Computed values

We ran r2SCAN meta-GGA on MnRuAs (space group P-62m) and found that its unscreened intraband plasma energy is 2.90 eV, its unscreened plasma energy (minimum over polarisation directions) is 2.10 eV, its lowest volume plasmon energy Ep is 21.60 eV, its solar-weighted absorptance of an optically thick sample is 48 %, its light transmittance τv of a 10 nm layer is 20 % and its hyperbolic bandwidth is 0.07 eV.

We ran r2SCAN meta-GGA on Mg₃PdCu₂ (space group P4/mmm) and found that its unscreened intraband plasma energy is 7.78 eV, its unscreened plasma energy (minimum over polarisation directions) is 7.27 eV, its lowest volume plasmon energy Ep is 8.55 eV, its plasmonic figure of merit −ε′/ε″ at 633 nm is 1.1, its solar-weighted absorptance of an optically thick sample is 18 % and its light transmittance τv of a 10 nm layer is 33 %.

We ran r2SCAN meta-GGA on Dy₃Ni₆Al₂ (space group Im-3m) and found that its unscreened intraband plasma energy is 2.31 eV, its lowest volume plasmon energy Ep is 14.44 eV, its plasmonic figure of merit −ε′/ε″ at 633 nm is 0.44, its solar-weighted absorptance of an optically thick sample is 39 %, its light transmittance τv of a 10 nm layer is 22 % and its ⟨ε2^inter⟩ (800–2500 nm) is 45.

We ran r2SCAN meta-GGA on CrNiIr2 (space group Pmmm) and found that its unscreened intraband plasma energy is 5.11 eV, its unscreened plasma energy (minimum over polarisation directions) is 4.35 eV, its plasmonic figure of merit −ε′/ε″ at 633 nm is 0.36, its solar-weighted absorptance of an optically thick sample is 28 %, its light transmittance τv of a 10 nm layer is 12 % and its hyperbolic bandwidth is 0.00 eV.